LAK on r2SCAN geometries run on amorphous form of InGaZnO4, Ga atom (bonded to 4 O at 1.78 to 1.90 Å), defect-free, quenched sample 3 (remark: such values missed their lab check; a learned potential made the glass) finished: ⁷¹Ga quadrupole coupling C_Q (eQV_zz/h) = 16.8 MHz
HSE06 on r2SCAN geometries run on amorphous form of Ga2O3, Ga atom (neighbours O at 1.86, 1.88, 2.05 and 2.15 Å; H at 1.64 Å; nearest metal Ga at 3.07 Å; 1.64 Å from the defect) at an O vacancy holding one H (charge +1; as H on metal; the missing O was bonded to 3 Ga; nearest metals Ga at 1.8 Å, Ga at 1.8 Å, Ga at 2.6 Å, Ga at 3.1 Å and Ga at 3.4 Å) (remark: such values missed their lab check; a learned potential made the glass) finished: ⁷¹Ga quadrupole coupling C_Q (eQV_zz/h) = 15.5 MHz, ηQ = 0.86